{"formula": "Cd2Li2PSb", "sg": "R3m", "xc": "DFT (LDA)", "computed band gap [eV]": 0.00}
{"formula": "dimolybdenum boride", "sg": "P-31m", "xc": "GAM", "density of states within about 0.2 eV of the Fermi level [states/eV per atom]": 0.568}